First-principles data

compound & case & method & remark & ⁶⁷Zn quadrupole coupling C_Q (eQV_zz/h) [MHz] \\
\hline
amorphous InGaZnO4 of low density (5.24 g/cm³) & Zn atom (bonded to 4 O; 2.44 Å from the defect) at interstitial H (charge -1; as a hydroxyl; nearest metals Zn at 2.4 Å, Ga at 2.6 Å, In at 2.6 Å, In at 2.7 Å and Ga at 2.9 Å) & HSE06 on r2SCAN geometries & such values missed their lab check; a learned potential made the glass; metals trap two of the electrons, and in HSE06 such forms are almost never as stable as charge +1 & 13.0 \\
amorphous oxide with a metal composition of In:Ga:Zn = 1:3:6 & Zn atom (bonded to 4 O; 2.36 Å from the defect) at interstitial H (charge +1; as a hydroxyl; nearest metals Zn at 2.4 Å, Ga at 2.4 Å, Ga at 2.5 Å, Ga at 2.5 Å and Zn at 2.6 Å) & HSE06 on r2SCAN geometries & such values missed their lab check; a learned potential made the glass; includes a lasting rearrangement of the glass & 18.8 \\